At the DFT-PBE level, In4As3P (P-43m, No. 215) (+2.4% equibiaxial strain in (001), other strain components zero) shows a mean nearest-neighbor separation of 2.675 Å, a minimum first-shell distance around As of 2.713 Å and a largest As–ligand distance in the first coordination shell of 2.715 Å. At the DFT-PBE level, TaMo5 (Cmmm, No. 65) (+2% equibiaxial strain in (001), other strain components zero) shows a mean nearest-neighbor separation of 2.770 Å, a minimum first-shell distance around Mo of 2.756 Å and a largest Mo–ligand distance in the first coordination shell of 3.277 Å. According to DFT-PBEsol, MnAuNiIn (F-43m, No. 216) (+1.12% [110]/[001] shear strain) has a mean nearest-neighbor separation of 2.691 Å, a minimum first-shell distance around In of 2.704 Å and a largest In–ligand distance in the first coordination shell of 2.719 Å. At the DFT-PBEsol level, Rh2AuAg (P2/m, No. 10) (using the Pt2AuAg cell parameters) shows a mean nearest-neighbor separation of 2.784 Å and a Rh-site bond length averaged over the 12 nearest neighbours of 2.813 Å. At the rVV10 level, GeBiGa3Te7 (P3m1, No. 156) (using the GeBiSb3Te7 cell parameters) shows a mean nearest-neighbor separation of 2.978 Å and a Ga-site bond length averaged over the 6 nearest neighbours of 3.036 Å. According to DFT (LDA), Ba3ZrHf2O9 (P4/mmm, No. 123) (+3% [001] uniaxial strain, lateral dimensions fixed) has a mean nearest-neighbor separation of 2.245 Å, a minimum first-shell distance around O of 2.064 Å and a largest O–ligand distance in the first coordination shell of 2.152 Å. At the DFT-PBEsol level, GeSi7 (Pm) (+4.5% shear strain between [010] and [100]) shows a mean nearest-neighbor separation of 2.346 Å, a minimum first-shell distance around Si of 2.339 Å and a largest Si–ligand distance in the first coordination shell of 2.407 Å. At the DFT-PBEsol level, Si5C4Ge (Cm, No. 8) (+1% [100] uniaxial strain, lateral dimensions fixed) shows a mean nearest-neighbor separation of 1.948 Å, a minimum first-shell distance around Si of 1.893 Å and a largest Si–ligand distance in the first coordination shell of 1.980 Å. At the DFT-PBEsol level, InAlN2 (P3m1, No. 156) (+1% [0001] uniaxial strain, lateral dimensions fixed) shows a mean nearest-neighbor separation of 1.961 Å, a minimum first-shell distance around In of 2.102 Å and a largest In–ligand distance in the first coordination shell of 2.190 Å. According to DFT-PBEsol, a 2D slab of Ge2PBr (biaxial in-plane strain ε = -2%) has a mean nearest-neighbor separation of 2.472 Å, a thickness between the outermost atoms of 8.579 Å, a minimum first-shell distance around Br of 2.653 Å and a largest Br–ligand distance in the first coordination shell of 2.653 Å. According to DFT-PBE, B2 MnHg (+3% equibiaxial strain in (111), other strain components zero) has a mean nearest-neighbor separation of 2.866 Å, a minimum first-shell distance around Mn of 2.866 Å and a largest Mn–ligand distance in the first coordination shell of 2.942 Å. At the DFT-PBEsol level, MgCdW2O8 (P2, No. 3) (using the MgZnW2O8 cell parameters) shows a mean nearest-neighbor separation of 1.875 Å and a Cd-site bond length averaged over the 6 nearest neighbours of 2.187 Å.